Computed values

PBEsol run on YMnRuGe2 (space group I-4m2, tetragonal) finished: V/N = 16.8 Å³/atom